{"compound": "ThCdNAs", "space_group": "R3̄m", "method": "DD-r²SCANH", "calculated largest E_g near the Fermi energy [eV]": 1.230, "calculated energy gap between occupied and unoccupied states [eV]": 1.230}
{"compound": "Ag₂BiO₃", "space_group": "Pc", "method": "DFT (r2SCAN)", "heat of formation [eV atom⁻¹]": -0.64}
{"compound": "Ti₄NO", "space_group": "I4₁md", "method": "HISS", "electronic DOS in a window of about ±0.4 eV centered on the Fermi energy [states/eV per atom]": 0.376}
{"compound": "VSe", "space_group": "Cmcm", "method": "WC", "calculated largest E_g near the Fermi energy [eV]": 0.448, "calculated energy gap between occupied and unoccupied states [eV]": 0.448}
{"compound": "Ga₄Al₃N₇", "space_group": "Cm", "system": "V_Ga× defect (site 4 of 4), supercell size: 28 atoms", "method": "DFT (PBEsol)", "total spin magnetic moment of the cell [μ_B]": 3, "maximum spin magnetic moment on a single atom [μ_B]": 0.507}
{"compound": "AgCu₄Al₃", "space_group": "P3m1", "method": "DFT (PBEsol)", "mean atomic volume [Å^3/atom]": 13.7}
{"compound": "(001) La₈PdSn₂ surface", "space_group": "C2/m", "system": "slab thickness = 6.4 Å", "method": "DFT (r2SCAN)", "electronic DOS in a window of about ±0.2 eV centered on the Fermi energy [states/eV per atom]": 1.052}
{"compound": "RbSiH3", "space_group": "P21/m", "system": "(100) surface, 13.8 Å film", "method": "hybrid DFT (HSE06)", "CBM depth below vacuum [eV]": 1.64}
{"compound": "Cd2Al3InO8", "space_group": "R-3m", "method": "PBEsol+D3", "remark": "doubtful: it includes the strain energy of another functional's geometry", "heat of formation [eV atom⁻¹]": -2.30}
{"compound": "Mg₂MnNi₃", "space_group": "P6₃/mmc", "method": "DFT (r2SCAN)", "remark": "without LO-TO splitting", "highest optical phonon frequency at Γ [cm⁻¹]": 327}
{"compound": "Pd₃Se₂", "space_group": "Cmcm", "system": "Br_Se defect (8-fold site), substitution level 1/12", "method": "DFT (PBEsol)", "electronic DOS in a window of about ±0.4 eV centered on the Fermi energy [states/eV per atom]": 0.575}
{"compound": "La₂Co₂O₅", "space_group": "C2/c", "method": "hybrid DFT (HSE06)", "average distance between Co and its 4 nearest neighbours [Å]": 1.961}
{"compound": "Ba₂IrO₄", "space_group": "P4/mmm", "system": "V_Ba× defect, supercell size: 28 atoms", "method": "DFT (r2SCAN)", "remark": "not the ground state; doubtful", "total spin magnetic moment of the cell [μ_B]": 10, "maximum spin magnetic moment on a single atom [μ_B]": 1.075}
{"compound": "(101̄0) BaZrO₃ surface", "space_group": "R3̄c", "system": "slab thickness = 6.8 Å", "method": "DFT (PBEsol)", "E_surf [J m⁻²]": 1.28}
{"compound": "Hf₂TaSe₄Te₂", "space_group": "P3m1", "system": "As_Te defect (next to 3 Hf), substitution level 1/8", "method": "optB88-vdW", "electronic DOS in a window of about ±0.4 eV centered on the Fermi energy [states/eV per atom]": 0.361}
{"compound": "(110) Zr₂TiCu surface", "space_group": "P4/mmm", "system": "slab thickness = 10.8 Å", "method": "r²SCAN+D3(BJ)-ATM", "E_surf [J m⁻²]": 1.97}
{"compound": "NiGaSn", "space_group": "F4̄3m", "system": "In_Ga defect, substitution level 1/8", "method": "vdW-DF3-opt2", "electronic DOS in a window of about ±0.4 eV centered on the Fermi energy [states/eV per atom]": 0.372}
{"compound": "(010) Cd₃S₂Te surface", "space_group": "Imm2", "system": "slab thickness = 12.8 Å", "method": "r²SCAN+D3(BJ)-ATM+SOC", "ionization potential [eV]": 5.42}
{"compound": "(101̄0) Ti₂PtAl₃ surface", "space_group": "P6₃/mmc", "system": "slab thickness = 4.5 Å", "method": "DFT (PBEsol)", "WF [eV]": 4.10}
{"compound": "CsLiCl2", "space_group": "P4/nmm", "system": "Br substituting for Cl (6-fold site), 1 in 16", "method": "SevenNet-l3i5 (machine-learned potential)", "energy of substitution [eV]": 0.38}
{"compound": "(101̄1) Ga₂Al₃ surface", "space_group": "R3̄m", "system": "slab thickness = 5.0 Å", "method": "DFT (r2SCAN)", "WF [eV]": 3.98}
{"compound": "SrLaCoH6", "space_group": "F-43m", "system": "neutral La vacancy, 36-atom cell, from the pure elements", "method": "MACE-MPA-0 (machine-learned potential)", "E_f [eV]": 1.23}
{"compound": "Sr₄AuZn₃", "space_group": "Pmm2", "system": "Ni_Au defect, substitution level 1/4", "method": "HSE03", "electronic DOS in a window of about ±0.4 eV centered on the Fermi energy [states/eV per atom]": 0.687}
{"compound": "AgCuHgGeS₄", "space_group": "I4̄", "method": "hybrid DFT (HSE06)", "calculated largest E_g near the Fermi energy [eV]": 1.050, "calculated energy gap between occupied and unoccupied states [eV]": 1.050}
{"compound": "(100) Ge₁₁C surface", "space_group": "C2", "system": "slab thickness = 12.2 Å", "method": "PET-MAD-S 1.6 (machine-learned potential)", "E_surf [J m⁻²]": 0.74}
{"compound": "Co₂FeAl", "space_group": "I4/mmm", "method": "DFT (PBEsol)", "polycrystalline transverse sound velocity [km s⁻¹]": 3.828, "Debye temperature Θ_D from the average sound velocity [K]": 568.3}
{"compound": "Li₆AsSb", "space_group": "P6̄m2", "method": "DFT (PBEsol)", "electron effective mass [m0]": 0.28}
{"compound": "(110) Nb₃W₂Mo surface", "space_group": "P4mm", "system": "slab thickness = 6.8 Å", "method": "DFT (r2SCAN)", "electronic DOS in a window of about ±0.2 eV centered on the Fermi energy [states/eV per atom]": 1.073}
{"compound": "WCo₄Al", "space_group": "P3̄m1", "method": "EAM (force field)", "remark": "without LO-TO splitting", "highest optical phonon frequency at Γ [cm⁻¹]": 405}
{"compound": "WTi2O6", "system": "(10-10) film, about 13 Å thick (on the ordered crystal's own axes), with Mo for the outermost Ti", "method": "DFT (r2SCAN)", "electronic DOS in a window of about ±0.2 eV centered on the Fermi energy [states/eV per atom]": 0.391, "degree of spin polarisation around E_F [%]": 37.16, "maximum spin magnetic moment on a single atom [μ_B]": 0.733}
{"compound": "Mg₂SeI₂", "system": "two-dimensional crystal", "method": "HSE12s", "ionization potential [eV]": 6.89}
{"compound": "Ag₁₅InSn₄", "space_group": "P4/mmm", "system": "V_Sn× defect (site 1 of 2), supercell size: 40 atoms", "method": "DFT (PBEsol)", "remark": "doubtful", "electronic DOS in a window of about ±0.4 eV centered on the Fermi energy [states/eV per atom]": 0.322}